Computed values

the reaction Ru(CH2CHCH2)2(cod)* → Ru(CH2CHCH2)(CH2CCH2)(cod)* + H* on Ru(0001) precovered with 10.1 H per nm² (1.59 nm² cell, cod: 1,5-cyclooctadiene) was studied in harmonic transition-state theory on RPBE//rev-vdW-DF2 (remark: the search may have missed a lower arrangement of the layer; any barrier to entering the layer is left out; may be too fast, as any rise to the separated fragments isn't counted), where its log10 of the reactive uptake coefficient at 300 °C, excluding site blocking by the layer equals -15.7.
Within DFT-r2SCAN, Cl on C's site in 4H-SiC [P63mc] (4H polytype, hexagonal (h) C site, charge -1) is found to have a smallest eigenvalue of the on-site force-constant matrix of Cl of 7.1 eV/Å², an on-site force constant of Cl along the intermediate principal axis of 11.9 eV/Å² and an on-site force constant of Cl along the stiffest direction of 12.9 eV/Å².
Within DFT-r2SCAN, an O atom (bonded to 3 Ga at 1.87 to 1.95 Å) in amorphous In-Ga-Zn-O (In:Ga:Zn = 2:3:1) (pristine structure from quench run 4) (remark: such values missed their lab check; a learned potential made the glass) is found to have a ¹⁷O quadrupolar coupling constant C_Q of 5.65 MHz and an EFG asymmetry parameter η of 0.48.
Within DD-r2SCAN, Al on Ti's site in rutile TiO2 [P42/mnm] (net spin 2 μB at charge +1 and 1 μB at charge 0) (remark: the carrier changes its orbital on the way; depends on the cell's size; the host also self-traps holes; from an extrapolated curve; such barriers missed their lab check, and real ones can be far lower) is found to have a classical activation energy for hole capture at charge 0, from the CC diagram of 0.14 eV and a Marcus barrier for hole capture in charge state 0 of 0.15 eV.
Within r2SCAN+rVV10, the removal of one surface atom as GeCl(g) on initially adsorbate-free p(2×2) buckled-dimer Si₀.₅Ge₀.₅(100), bearing 4.9 adsorbed Cl atoms per nm² (1.23 nm² surface cell) (remark: not checked against measurements; an upper bound; one random arrangement of the alloy) is found to have a lowest removal energy found among the sites, with any ligands supplied by the surface of 4.94 eV.
A H–vacancy defect pair (Hᵢ–V_Ca) in fluorite calcium fluoride (charge -1, C2v symmetry, local vibrational mode: the 2nd highest of 4, an asymmetric F-H-F stretch) was studied in DFT-r2SCAN, where its fractional contribution of the defect's hydrogen atom to the kinetic energy of the mode equals 0.95 and its angular deviation from ⟨100⟩ of the motion of the hydrogen atom in the defect equals 10 deg.
One NO molecule in SiO₂ (amorphous, ordinary density, from bond switching) was studied in r2SCAN+rVV10 (remark: not checked against measurements; the glass is a bond-switching model; the search can miss sites where the gas takes an electron or reacts; in some cells one of the path's saddles is unconfirmed, so the barrier may be too low), where its activation energy for permeation, from the gas phase to the top of the easiest path through the glass (median of 5 cells) equals 0.37 eV, its ZPVE-corrected permeation energy barrier (top of the easiest percolation path through the glass, free gas taken as zero, median over 5 cells) equals 0.42 eV, its median percolation barrier for diffusion through 5 glass cells, each measured from its deepest site equals 0.73 eV and its E_diff incl. ZPE (top of easiest path through the glass vs. lowest site, median of 5 cells) equals 0.75 eV.
Within DFT-HSE06, missing O atom near the interface of amorphous ZrO₂ with amorphous Al₂O₃ (0.1 Å into the amorphous Al2O3 from interface 1, total charge +2, reaction: H in the O vacancy + H on a nearby anion → the vacancy + H2) (remark: one path at one site in one model; may include a change elsewhere in the stack; not checked against measurements) is found to have an activation energy of the forward reaction of 0.41 eV.
An O atom (bonded to 3 Ga; 2.59 Å from the defect) at an O vacancy with one H 3.4 Å away (charge +1; as H on metal; the missing O was bonded to 1 In and 3 Ga; the metals nearest to the vacant site are Ga at 1.8 Å, Ga at 2.0 Å, Ga at 2.2 Å, In at 2.7 Å and Ga at 3.3 Å) in amorphous indium gallium oxide with an atomic In:Ga ratio of 1:2 was studied in HSE06 on r2SCAN geometries (remark: such values missed their lab check; a learned potential made the glass; the sign means little, as η is near 1), where its ¹⁷O quadrupolar coupling constant C_Q equals -4.49 MHz.
Within rev-vdW-DF2, an ordered monolayer of the alkyne C12H5F17 (R-C≡CH → RCC* + ½ H2, R = 1H,1H,2H,2H-perfluorodecyl) on clean TiN(100) surface (packing density 3.74 molecules/nm², 2 per supercell) is found to have a number of gauche dihedrals in the tail chains of 0 per cell, an average number of molecule–surface bonds of 2 per molecule and an average C–Ti bond length (molecule–surface) of 2.33 Å.
Within r2SCAN+rVV10, the band of the skeletal bend at C bonded to Mo and O (mixed with the skeletal bend at Mo bonded to five C and four Cu; the highest in wavenumber of 3 such; 3 modes per cell) at the reacting site after the step Mo(CO)6 → Mo(CO)5* + CO* on bare Cu(111) (0.9 nm² cell) (remark: such values missed their lab check in r2SCAN+rVV10; the product may have lower forms) is found to have a position of the band's lowest-lying mode in the harmonic approximation of 570 cm⁻¹ and a max. harmonic freq. in the band of 589 cm⁻¹.
the elementary step Hf(HF)(NH)F₂* → Hf(NH)F₂* + HF* on HfN(100) with mixed Hf/N termination was studied in optB88-vdW//rev-vdW-DF2 (remark: the same calculation in rev-vdW-DF2 missed its lab check; freeing the products takes more than this barrier; no saddle, as the path falls straight to the products; a reactant or product has no intact minimum; the top lies below the separated reactants or products), where its barrier along the proposed path, relative to the adsorbed reactant equals -0.08 eV.